Computed values

According to optB86b-vdW on r²SCAN geometries, Fe migration by the interstitial mechanism in TiAlN2 (I41/amd) (an ordered alloy) has a Fe magnetic moment in the lowest-energy configuration of 0 μ_B.
According to DFT-r2SCAN, Fe incorporated on the C sublattice (Fe_C) in vanadium aluminum carbide (P63/mmc) has a Fe site moment, m(Fe) of 0 μ_B, a relaxation volume of 12.0 Å^3 and a minimum Fe-V distance of 2.05 Å.
At the PBEsol on r²SCAN geometries level, Fe migration by the vacancy mechanism in NbB2 (P6/mmm) (on Nb's site, paired with a vacancy of Nb) shows a m_Fe at the TS of 0 μ_B.
According to PBEsol on r²SCAN geometries, Fe migration by the vacancy mechanism in W2C (P-31m) (on W's site, paired with a vacancy of W) has a Fe magnetic moment in the lowest-energy configuration of 1.39 μ_B.
At the PBEsol on r²SCAN geometries level, Fe on Os's site in Os (P63/mmc) shows a Fe site moment, m(Fe) of 0 μ_B.